{"formula": "tetragonal TiS (titanium sulfide)", "sg": "I41md", "case": "(100) surface, 11.2 Å slab", "xc": "HSE06", "ionization energy [eV]": 4.53}
{"formula": "cubic Hf2FeCu intermetallic", "sg": "Fm-3m", "case": "(110) surface, 8.9 Å slab", "xc": "HSE06", "magnetic moment [μB per atom]": 0.04}